[r2SCAN-D4//ωB97X-D3(BJ)] gas-phase reaction GeCl3NH2 + NH3 → GeCl2(NH2)2 + HCl (remark: the same calculation in ωB97M-V missed its lab check on activation energies; the saddle lies below the separated products): activation enthalpy at 298 K relative to the separated reactants on the singlet surface = 21.5 kJ mol⁻¹
[PBE0-D3(BJ)//ωB97X-D3(BJ)] the gas-phase oxidative addition RuH2(PF3)3 + SiH2Cl2 → RuH2(SiH2Cl)Cl(PF3)3 (remark: the same calculation in ωB97M-V missed its lab check on activation energies): activation enthalpy at 298 K relative to the separated reactants on the singlet surface = -34.0 kJ mol⁻¹